Computed values

Within r2SCAN+rVV10//rev-vdW-DF2, the reaction CH3CH2CH2C* → CH3CH2CHC* + H* on Ir(100) (remark: the same calculation in rev-vdW-DF2 missed its lab check) is found to have an energy barrier for the surface reaction from the adsorbed initial state of 0.62 eV.